Formula; Symmetry; Case; Functional; Remark; Result
diamond (C); -; Re_C, charge 0, spin 1/2, about D2d symmetry, nucleus: C with 4 C at 1.51 to 1.56 Å, 2.6 Å from the atom with the most spin, mean of 8 alike; r2SCAN on HSE06 geometries; in a test radical the isotropic part was over 25% off the all-electron value; "isotropic ¹³C hyperfine coupling constant 11.2 MHz; dipolar ¹³C hyperfine coupling constant T (A∥ = a_iso + 2T) 1.51 MHz"
4H-SiC; P63mc; Be on Si's site next to Mg on Si's site, 4H polytype, charge -1, spin 1/2, on the hexagonal site of Si and the hexagonal site of Si, about C1 symmetry, nucleus: C with 3 Si at 1.85 to 1.87 Å and 1 Mg at 2.17 Å, with the most spin; PBEsol on HSE06 geometries; may be spin-contaminated; "isotropic ¹³C hyperfine coupling constant 26.1 MHz; dipolar ¹³C hyperfine coupling constant T (A∥ = a_iso + 2T) 34.8 MHz; N↑ − N↓ in the atom's Voronoi cell 0.368 electrons"